First-principles data

Cd3MnTe4 (No. 25) | r2SCAN + SOC | μ_orb of Mn (spins ∥ b): 0.026 μ_B | manganese orbital moment m_orb for S ∥ c: 0.025 μ_B
Mg2Ta2FeCoIr2 (P-4m2) | r2SCAN + SOC | iron orbital moment m_orb for S ∥ c: 0.079 μ_B | orbital contribution to the Ta magnetic moment with spins oriented along the a axis: -0.008 μ_B | orbital contribution to the Fe magnetic moment with spins oriented along the a axis: 0.063 μ_B
AlFe5Ga2 (No. 139) | r2SCAN + SOC | gallium orbital moment m_orb for S ∥ c: -0.004 μ_B | aluminum orbital moment m_orb for S ∥ c: -0.004 μ_B | orbital contribution to the Ga magnetic moment with spins oriented along the a axis: -0.002 μ_B | orbital contribution to the Al magnetic moment with spins oriented along the a axis: -0.001 μ_B
CrF6HgK (No. 163) | r2SCAN + SOC | m_orb(Cr) for M ∥ [−0.02 0 1]: -0.027 μ_B
Pd6VZn (No. 123) | r2SCAN + SOC | vanadium orbital moment m_orb for S ∥ c: 0.020 μ_B | orbital contribution to the V magnetic moment with spins oriented along the a axis: 0.013 μ_B
CsMnSb (P4/nmm) | r2SCAN + SOC | manganese orbital moment m_orb for S ∥ c: 0.032 μ_B | orbital contribution to the Mn magnetic moment with spins oriented along the a axis: 0.021 μ_B
TaFeRuPt (Pmmm) | r2SCAN + SOC | μ_orb of Fe (spins ∥ b): 0.053 μ_B | μ_orb of Ru (spins ∥ b): 0.011 μ_B | μ_orb of Pt (spins ∥ b): 0.010 μ_B
CrNi2Ru (No. 59) | r2SCAN + SOC | orbital contribution to the Cr magnetic moment with spins oriented along the a axis: -0.008 μ_B | orbital contribution to the Ru magnetic moment with spins oriented along the a axis: 0.052 μ_B | μ_orb of Cr (spins ∥ b): 0.000 μ_B | μ_orb of Ni (spins ∥ b): 0.011 μ_B | μ_orb of Ru (spins ∥ b): 0.047 μ_B